Simulation summary

compound & system & method & remark & nuclear quadrupole coupling constant C_Q of ¹⁷O [MHz] & asymmetry parameter η of the electric field gradient tensor \\
\hline
InGaZnO4 in the amorphous phase & O atom (bonded to 1 In, 1 Ga and 1 Zn; 2.94 Å from the defect) at an O vacancy (charge +2; the missing O was bonded to 2 In, 1 Ga and 1 Zn; nearest metals In at 2.3 Å, In at 2.3 Å, Zn at 2.5 Å, Ga at 2.9 Å and Ga at 3.2 Å) & r2SCAN & such values missed their lab check; a learned potential made the glass & 4.13 & 0.15 \\